Simulation summary

Compound  Space group  Case  Theory  Result  experiment
orthorhombic Ho3Pt2Si3  Cmcm  -  GGA-PBE  formation energy from the elements -1.1 eV per atom  -
monoclinic La2MoO6Sc  P2_1/c  -  r2SCAN meta-GGA  formation energy from the elements -3.3 eV per atom  -
tetragonal GdNaPb2Te4  I4/mmm  -  r2SCAN+rVV10  formation energy from the elements -1.0 eV per atom  -
cubic F6RbV  Fm-3m  -  GGA-PBE  magnetic moment 0.0 μB/atom  -
monoclinic FeNiO5P  C2/c  transition: Néel  r2SCAN+U fit to orders, Monte Carlo  Néel temperature from energy mapping 198 K  -
orthorhombic BaCuLaTe3  Cmcm  -  GGA-PBE  calculated Eg^dir 1.08 eV  -
LuSbTe  P4/nmm  -  r2SCAN meta-GGA  magnetic moment 0.0 μB/atom  -
orthorhombic Mn3O4  Pbam  -  r2SCAN meta-GGA  magnetic moment 0.0 μB/atom  Mn3O4 (body-centred tetragonal, I41/amd): saturation moment per atom = 0.264 μB (0 K)